Computed values

With HSE06, we obtain for interstitial Si in 4H-SiC [P63mc, hexagonal] (polytype: 4H, defect charge: -1, total spin: 1/2, approx. defect point group: C1) (remark: this charge is never the stable one) a spin population summed over all C atoms of 0.34 electrons and a spin population summed over all Si atoms of 0.66 electrons.